Simulation summary

Q: What does HSE06 give for Pd2Pt2CoNi in P4mm (1 + 1 superlattice)?
A: The electronic density of states near the Fermi level (within about 0.4 eV) is 0.347 states/eV per atom, the electron spin polarization in an energy window around E_F is -28.71 % and the maximum local spin moment is 2.420 Bohr magnetons.

Q: What does HSE06 give for TaOF2 in #123?
A: The electronic density of states near the Fermi level (within about 0.4 eV) is 0.340 states/eV per atom.

Q: What does PBEsol give for LaZnAlGaGe in #99 (periodic 1/1 multilayer)?
A: The electronic density of states near the Fermi level (within about 0.4 eV) is 0.446 states/eV per atom.

Q: What does r²SCAN give for LaZrScSi in #12 (periodic 2/2 multilayer)?
A: The electronic density of states near the Fermi level (within about 0.4 eV) is 1.155 states/eV per atom.

Task: estimate the r²SCAN result for Nb3S in #223.
Answer: electronic density of states near the Fermi level (within about 0.4 eV) 0.511 states/eV per atom

Q: What does PBEsol give for AgAuCu4 in #12 (periodic 2/2 multilayer)?
A: The electronic density of states near the Fermi level (within about 0.4 eV) is 0.287 states/eV per atom.

Q: What does TASK give for YbPd2Pt in #123?
A: The electronic density of states near the Fermi level (within about 0.4 eV) is 0.682 states/eV per atom.

Q: What does LDA (VWN) give for V3Mo3Si2 in R32 (1 + 1 superlattice)?
A: The electronic density of states near the Fermi level (within about 0.4 eV) is 0.519 states/eV per atom.

Task: estimate the LDA result for MgZrCo4 in #216.
Answer: electronic density of states near the Fermi level (within about 0.4 eV) 1.455 states/eV per atom, electron spin polarization in an energy window around E_F -12.43 % and maximum local spin moment 0.202 Bohr magnetons

Q: What does r2SCAN+rVV10 give for AlB2-type titanium diboride?
A: The electronic density of states near the Fermi level (within about 0.4 eV) is 0.136 states/eV per atom.

Task: estimate the vdW-DF-C09 result for TaTi in #187 (periodic 1/1 multilayer).
Answer: electronic density of states near the Fermi level (within about 0.4 eV) 1.394 states/eV per atom

Task: estimate the r²SCAN result for YLu in #164 (periodic 4/4 multilayer).
Answer: electronic density of states near the Fermi level (within about 0.4 eV) 1.558 states/eV per atom

Task: estimate the r²SCAN result for Au3CuIn in #156.
Answer: electronic density of states near the Fermi level (within about 0.4 eV) 0.328 states/eV per atom

Q: What does LAK give for inverse Heusler Fe2CoGa?
A: The electronic density of states near the Fermi level (within about 0.4 eV) is 0.767 states/eV per atom, the electron spin polarization in an energy window around E_F is -61.65 % and the maximum local spin moment is 2.919 Bohr magnetons.

Q: What does PBEsol give for Hf2Sn in #140?
A: The electronic density of states near the Fermi level (within about 0.4 eV) is 0.455 states/eV per atom.

Task: estimate the r²SCAN result for Ta4ReWMnCr in Pm (2 + 2 superlattice).
Answer: electronic density of states near the Fermi level (within about 0.4 eV) 0.570 states/eV per atom

Task: estimate the PBEsol result for Zn2SeS in #129 (periodic 2/2 multilayer).
Answer: electronic density of states near the Fermi level (within about 0.4 eV) 0.266 states/eV per atom

Task: estimate the PBEsol result for V10PtRh in #47 (periodic 1/1 multilayer).
Answer: electronic density of states near the Fermi level (within about 0.4 eV) 0.843 states/eV per atom

Q: What does r²SCAN give for Y2CdAg in #225?
A: The electronic density of states near the Fermi level (within about 0.4 eV) is 0.779 states/eV per atom.

Task: estimate the HSE12 result for Cr4BC in P4/nbm (1 + 1 superlattice).
Answer: electronic density of states near the Fermi level (within about 0.4 eV) 0.433 states/eV per atom

Task: estimate the HSE06 result for Ni2ZnHgGa2 in #47 (periodic 1/1 multilayer) (remark: doubtful: the average over energy may be far from the value at the Fermi level itself, and can even change the other way).
Answer: electronic density of states near the Fermi level (within about 0.4 eV) 0.277 states/eV per atom

Task: estimate the PBEsol result for Cu2AlFeS4 in I-4.
Answer: electronic density of states near the Fermi level (within about 0.4 eV) 0.499 states/eV per atom, electron spin polarization in an energy window around E_F -16.16 % and maximum local spin moment 3.221 Bohr magnetons

Q: What does TM give for MgCdSe2 in P4/mmm?
A: The electronic density of states near the Fermi level (within about 0.4 eV) is 0.160 states/eV per atom.

Task: estimate the PBEsol result for MgZrNi4 in #216.
Answer: electronic density of states near the Fermi level (within about 0.4 eV) 0.711 states/eV per atom, G_Hill 79.87 GPa, isotropic Young's modulus in the Voigt–Reuss–Hill (VRH) scheme 207.1 GPa, C11 249.3 GPa, C12 129.4 GPa and C44 96.79 GPa